formula  symmetry  method  mean atomic volume [Å³ per atom]
TaNb2  No. 65  r2SCAN+SOC  18
Sc4CN  C2/m  r2SCAN+D3(BJ)  16
Ta3GeSi5  C2  SevenNet-l3i5 (machine-learned potential)  15
ordered Ge2Sn2.5Si0.5C3  No. 8  r2SCAN  17
CaNbIr2Al  No. 119  PBEsol  19
Ba4GaGe7  No. 187  PBEsol  27
W5Mo  No. 123  r2SCAN+SOC  16
Mg3NiIn3Ge2  No. 189  MACE-MPA-0 (machine-learned potential)  20
TiAlV2C4  No. 12  PBEsol  9
Rh3CuZn2  Cmmm  PET-OMat-S (machine-learned potential)  14
FeSi-type RuGe  -  PET-OMAD-S (machine-learned potential)  14
Ti3Nb2Cr2  No. 12  PBEsol  15